Formula & Case & Functional & Remark & Result \\
\hline
gaseous Ge(dmae)2 & name: bis(2-dimethylaminoethoxo)germanium & binary-encounter-Bethe (BEB) theory on Hartree-Fock orbitals with an ωB97M-V threshold & not checked against measurements & total electron-impact ionization cross section at 8 eV 0.209 Å²; total electron-impact ionization cross section at 10 eV 0.790 Å²; total electron-impact ionization cross section at 12 eV 1.73 Å²; total electron-impact ionization cross section at 15 eV 4.12 Å²; total electron-impact ionization cross section at 20 eV 10.4 Å²; total electron-impact ionization cross section at 30 eV 20.4 Å² \\
gaseous ScF & name: scandium monofluoride & binary-encounter-Bethe (BEB) theory on G0W0 levels//ωB97X-D3(BJ) & not checked against measurements; spin-contaminated & total electron-impact ionization cross section at 8 eV 0.535 Å²; total electron-impact ionization cross section at 10 eV 1.29 Å²; total electron-impact ionization cross section at 12 eV 1.91 Å²; total electron-impact ionization cross section at 15 eV 2.63 Å²; total electron-impact ionization cross section at 20 eV 3.78 Å²; total electron-impact ionization cross section at 30 eV 5.01 Å² \\
gaseous AlH(iPr) & name: hydrido(isopropyl)aluminium & binary-encounter-Bethe (BEB) theory on G0W0 levels//ωB97X-D3(BJ) & not checked against measurements & total electron-impact ionization cross section at 8 eV 0.106 Å²; total electron-impact ionization cross section at 10 eV 0.563 Å²; total electron-impact ionization cross section at 12 eV 1.25 Å²; total electron-impact ionization cross section at 15 eV 2.91 Å²; total electron-impact ionization cross section at 20 eV 6.10 Å²; total electron-impact ionization cross section at 30 eV 10.2 Å² \\
gaseous PbBr & name: lead monobromide & binary-encounter-Bethe (BEB) theory on G0W0 levels//ωB97X-D3(BJ) & not checked against measurements; too low, as an outer core shell is left out & total electron-impact ionization cross section at 8 eV 0.324 Å²; total electron-impact ionization cross section at 10 eV 0.891 Å²; total electron-impact ionization cross section at 12 eV 2.17 Å²; total electron-impact ionization cross section at 15 eV 4.08 Å²; total electron-impact ionization cross section at 20 eV 6.45 Å²; total electron-impact ionization cross section at 30 eV 8.90 Å² \\
gaseous Ta(SH) & name: (sulfanyl)tantalum & binary-encounter-Bethe (BEB) theory on G0W0 levels//ωB97X-D3(BJ) & not checked against measurements; a ground state's spin is unsure & total electron-impact ionization cross section at 8 eV 0.424 Å²; total electron-impact ionization cross section at 10 eV 1.68 Å²; total electron-impact ionization cross section at 12 eV 3.15 Å²; total electron-impact ionization cross section at 15 eV 5.26 Å²; total electron-impact ionization cross section at 20 eV 7.90 Å²; total electron-impact ionization cross section at 30 eV 10.6 Å² \\
gaseous TaFCl2 & name: dichlorofluorotantalum & binary-encounter-Bethe (BEB) theory on G0W0 levels//ωB97X-D3(BJ) & not checked against measurements; a ground state's spin is unsure; spin-contaminated & total electron-impact ionization cross section at 8 eV 0.0846 Å²; total electron-impact ionization cross section at 10 eV 0.607 Å²; total electron-impact ionization cross section at 12 eV 1.07 Å²; total electron-impact ionization cross section at 15 eV 2.43 Å²; total electron-impact ionization cross section at 20 eV 5.37 Å²; total electron-impact ionization cross section at 30 eV 9.20 Å² \\
gaseous VBr & name: vanadium monobromide & binary-encounter-Bethe (BEB) theory on G0W0 levels//ωB97X-D3(BJ) & not checked against measurements & total electron-impact ionization cross section at 8 eV 0.0515 Å²; total electron-impact ionization cross section at 10 eV 0.464 Å²; total electron-impact ionization cross section at 12 eV 1.61 Å²; total electron-impact ionization cross section at 15 eV 3.34 Å²; total electron-impact ionization cross section at 20 eV 5.44 Å²; total electron-impact ionization cross section at 30 eV 7.80 Å² \\
gaseous LaH(NMe2)2 & name: bis(dimethylamido)hydridolanthanum & binary-encounter-Bethe (BEB) theory on Hartree-Fock orbitals with an ωB97M-V threshold & not checked against measurements & total electron-impact ionization cross section at 8 eV 0.0855 Å²; total electron-impact ionization cross section at 10 eV 1.01 Å²; total electron-impact ionization cross section at 12 eV 2.40 Å²; total electron-impact ionization cross section at 15 eV 4.70 Å²; total electron-impact ionization cross section at 20 eV 9.25 Å²; total electron-impact ionization cross section at 30 eV 15.6 Å² \\
gaseous Re(OH) & name: hydroxorhenium & binary-encounter-Bethe (BEB) theory on G0W0 levels//ωB97X-D3(BJ) & not checked against measurements & total electron-impact ionization cross section at 8 eV 0.205 Å²; total electron-impact ionization cross section at 10 eV 0.811 Å²; total electron-impact ionization cross section at 12 eV 1.79 Å²; total electron-impact ionization cross section at 15 eV 3.22 Å²; total electron-impact ionization cross section at 20 eV 5.17 Å²; total electron-impact ionization cross section at 30 eV 7.39 Å² \\
gaseous Ru(cod)(CO) & name: carbonyl(1,5-cyclooctadiene)ruthenium & binary-encounter-Bethe (BEB) theory on G0W0 levels//ωB97X-D3(BJ) & not checked against measurements & total electron-impact ionization cross section at 8 eV 0.328 Å²; total electron-impact ionization cross section at 10 eV 1.78 Å²; total electron-impact ionization cross section at 12 eV 3.70 Å²; total electron-impact ionization cross section at 15 eV 7.46 Å²; total electron-impact ionization cross section at 20 eV 14.5 Å²; total electron-impact ionization cross section at 30 eV 24.3 Å² \\
gaseous Cr(C2H4)(CO)4 & name: tetracarbonyl(ethylene)chromium & binary-encounter-Bethe (BEB) theory on Hartree-Fock orbitals with an ωB97M-V threshold & not checked against measurements & total electron-impact ionization cross section at 8 eV 0.0403 Å²; total electron-impact ionization cross section at 10 eV 0.412 Å²; total electron-impact ionization cross section at 12 eV 0.976 Å²; total electron-impact ionization cross section at 15 eV 1.96 Å²; total electron-impact ionization cross section at 20 eV 4.63 Å²; total electron-impact ionization cross section at 30 eV 10.4 Å² \\
gaseous Co(CO)2(NO)(NH3) & name: amminedicarbonyl(nitrosyl)cobalt & binary-encounter-Bethe (BEB) theory on Hartree-Fock orbitals with an ωB97M-V threshold & not checked against measurements; its ionization threshold is unsure; Hartree-Fock's electronic state differs from DFT's, so it's rougher; spin-contaminated & total electron-impact ionization cross section at 8 eV 0.190 Å²; total electron-impact ionization cross section at 10 eV 0.710 Å²; total electron-impact ionization cross section at 12 eV 1.17 Å²; total electron-impact ionization cross section at 15 eV 1.87 Å²; total electron-impact ionization cross section at 20 eV 3.57 Å² \\
gaseous AlMe(OSiMe3) & name: methyl(trimethylsiloxo)aluminium & binary-encounter-Bethe (BEB) theory on G0W0 levels//ωB97X-D3(BJ) & not checked against measurements & total electron-impact ionization cross section at 8 eV 0.0803 Å²; total electron-impact ionization cross section at 10 eV 0.438 Å²; total electron-impact ionization cross section at 12 eV 1.16 Å²; total electron-impact ionization cross section at 15 eV 3.41 Å²; total electron-impact ionization cross section at 20 eV 8.52 Å²; total electron-impact ionization cross section at 30 eV 15.4 Å² \\
gaseous SnCl(NMe2)2 & name: chlorobis(dimethylamido)tin & binary-encounter-Bethe (BEB) theory on Hartree-Fock orbitals with an ωB97M-V threshold & not checked against measurements; its ionization threshold is unsure & total electron-impact ionization cross section at 8 eV 0.0843 Å²; total electron-impact ionization cross section at 10 eV 0.536 Å² \\
gaseous P(NMe2) & name: (dimethylamido)phosphorus & binary-encounter-Bethe (BEB) theory on G0W0 levels//ωB97X-D3(BJ) & not checked against measurements & total electron-impact ionization cross section at 8 eV 0.263 Å²; total electron-impact ionization cross section at 10 eV 1.02 Å²; total electron-impact ionization cross section at 12 eV 1.81 Å²; total electron-impact ionization cross section at 15 eV 3.16 Å²; total electron-impact ionization cross section at 20 eV 5.86 Å²; total electron-impact ionization cross section at 30 eV 9.59 Å² \\
gaseous Fe(CO)3(thf) & name: tricarbonyl(tetrahydrofuran)iron & binary-encounter-Bethe (BEB) theory on Hartree-Fock orbitals with an ωB97M-V threshold & not checked against measurements & total electron-impact ionization cross section at 8 eV 0.321 Å²; total electron-impact ionization cross section at 10 eV 0.896 Å²; total electron-impact ionization cross section at 12 eV 1.39 Å²; total electron-impact ionization cross section at 15 eV 2.23 Å²; total electron-impact ionization cross section at 20 eV 5.46 Å²; total electron-impact ionization cross section at 30 eV 12.0 Å² \\
gaseous Fe(C2Me2)(CO)4 & name: (2-butyne)tetracarbonyliron & binary-encounter-Bethe (BEB) theory on G0W0 levels//ωB97X-D3(BJ) & not checked against measurements & total electron-impact ionization cross section at 8 eV 0.0227 Å²; total electron-impact ionization cross section at 10 eV 0.628 Å²; total electron-impact ionization cross section at 12 eV 1.56 Å²; total electron-impact ionization cross section at 15 eV 2.96 Å²; total electron-impact ionization cross section at 20 eV 7.79 Å²; total electron-impact ionization cross section at 30 eV 15.9 Å² \\
gaseous Cr(C6H6) & name: (benzene)chromium & binary-encounter-Bethe (BEB) theory on Hartree-Fock orbitals with an ωB97M-V threshold & not checked against measurements & total electron-impact ionization cross section at 8 eV 1.67 Å²; total electron-impact ionization cross section at 10 eV 2.66 Å²; total electron-impact ionization cross section at 12 eV 3.80 Å²; total electron-impact ionization cross section at 15 eV 5.44 Å²; total electron-impact ionization cross section at 20 eV 8.31 Å²; total electron-impact ionization cross section at 30 eV 12.6 Å² \\
gaseous SnMe3(NEt2) & name: (diethylamido)trimethyltin & binary-encounter-Bethe (BEB) theory on G0W0 levels//ωB97X-D3(BJ) & not checked against measurements & total electron-impact ionization cross section at 8 eV 0.0372 Å²; total electron-impact ionization cross section at 10 eV 0.436 Å²; total electron-impact ionization cross section at 12 eV 1.49 Å²; total electron-impact ionization cross section at 15 eV 4.40 Å²; total electron-impact ionization cross section at 20 eV 11.1 Å²; total electron-impact ionization cross section at 30 eV 20.5 Å² \\
gaseous PMe2(NiPr2) & name: (diisopropylamino)dimethylphosphine & binary-encounter-Bethe (BEB) theory on Hartree-Fock orbitals with an ωB97M-V threshold & not checked against measurements & total electron-impact ionization cross section at 8 eV 0.0406 Å²; total electron-impact ionization cross section at 10 eV 0.711 Å²; total electron-impact ionization cross section at 12 eV 1.52 Å²; total electron-impact ionization cross section at 15 eV 3.55 Å²; total electron-impact ionization cross section at 20 eV 9.53 Å²; total electron-impact ionization cross section at 30 eV 18.5 Å² \\
gaseous RhCp(CO)(N2) & name: carbonyl(cyclopentadienyl)(dinitrogen)rhodium & binary-encounter-Bethe (BEB) theory on G0W0 levels//ωB97X-D3(BJ) & not checked against measurements & total electron-impact ionization cross section at 8 eV 0.196 Å²; total electron-impact ionization cross section at 10 eV 1.06 Å²; total electron-impact ionization cross section at 12 eV 2.48 Å²; total electron-impact ionization cross section at 15 eV 4.79 Å²; total electron-impact ionization cross section at 20 eV 9.60 Å²; total electron-impact ionization cross section at 30 eV 17.0 Å² \\